Calculated properties

PBEsol predicts that Ta₂MoCo in Fm3̄m, cubic has a lowest q = 0 optical phonon frequency ν_opt (minus sign if imaginary) of 145.7 cm^-1.
PBEsol gives GaAlS₃ in C2/m, monoclinic a lowest q = 0 optical phonon frequency ν_opt (minus sign if imaginary) of -29.90 cm^-1.
PET-OMAD-S (machine-learned potential) predicts that HfMoAs₄ in Cm, monoclinic has a lowest q = 0 optical phonon frequency ν_opt (minus sign if imaginary) of 115.2 cm^-1.
PBE gives ordered TaAs₀.₅P₀.₅ in Imm2, orthorhombic a lowest q = 0 optical phonon frequency ν_opt (minus sign if imaginary) of 126.5 cm^-1.
MACE-MPA-0 (machine-learned potential) predicts that ordered Mg₀.₈Cd₀.₂O in Immm, orthorhombic has a lowest q = 0 optical phonon frequency ν_opt (minus sign if imaginary) of 99.23 cm^-1.
PET-OMat-S (machine-learned potential) gives Pb6S5Se in C2/m a lowest q = 0 optical phonon frequency ν_opt (minus sign if imaginary) of 14.31 cm^-1.
PBEsol gives NbRuAl₂ in I4̄m2, tetragonal a lowest q = 0 optical phonon frequency ν_opt (minus sign if imaginary) of 140.4 cm^-1.
LDA predicts that Cd₂Hg₃ZnTe₆ in Cm, monoclinic has a lowest q = 0 optical phonon frequency ν_opt (minus sign if imaginary) of 23.20 cm^-1.
PET-MAD-S 1.6 (machine-learned potential) gives Nb₂WMo₂ in C2/m, monoclinic a lowest q = 0 optical phonon frequency ν_opt (minus sign if imaginary) of 119.5 cm^-1.
SevenNet-0 (machine-learned potential) predicts that ordered W₀.₅Mo₀.₅Si₂ in Cmmm, orthorhombic has a lowest q = 0 optical phonon frequency ν_opt (minus sign if imaginary) of 79.57 cm^-1.
PET-OMat-S (machine-learned potential) gives ordered Hf₀.₅Ti₀.₅Si₂ in Amm2, orthorhombic a lowest q = 0 optical phonon frequency ν_opt (minus sign if imaginary) of 141.8 cm^-1.
MACE-MPA-0 (machine-learned potential) gives PdNi in C2/m a lowest q = 0 optical phonon frequency ν_opt (minus sign if imaginary) of 87.14 cm^-1.